Computed values

Task: estimate the r²SCAN shifted to the HSE06 gap result for La5O4(TeO3)2Cl3 in C2/m.
Answer: energy at which direct absorption first reaches 1 per micrometre 5.18 eV, calculated offset of the absorption onset above the band gap 0.31 eV, energy at which direct absorption first reaches 10 per micrometre 5.68 eV, absorption coefficient at 589 nm from direct transitions 0.00 per μm and ideal solar conversion efficiency of a 0.5 micron thick PV cell without phonon-assisted absorption 0.0 %

Task: estimate the r²SCAN shifted to the HSE06 gap result for Ag2Mo2O5(SeO3)2 in C2/c.
Answer: energy at which direct absorption first reaches 1 per micrometre 3.27 eV, calculated offset of the absorption onset above the band gap 0.06 eV, energy at which direct absorption first reaches 10 per micrometre 3.51 eV, absorption coefficient at 589 nm from direct transitions 0.00 per μm and ideal solar conversion efficiency of a 0.5 micron thick PV cell without phonon-assisted absorption 2.4 %